First-principles data

Rb<sub>2</sub>CuAuC<sub>4</sub> [Pmmm] | GW (G₀W₀@HSE06) | computed band gap: 3.78 eV
Ba2SF2 [P-3m1] | GLLB-SC | computed band gap: 6.54 eV
Cs<sub>2</sub>NaZnF<sub>6</sub> [Fm-3m], at 16 GPa | AM05 | computed band gap: 0.00 eV
Cs<sub>3</sub>SO<sub>4</sub>Cl [P-43m] | vdW-DF2 | computed band gap: 3.60 eV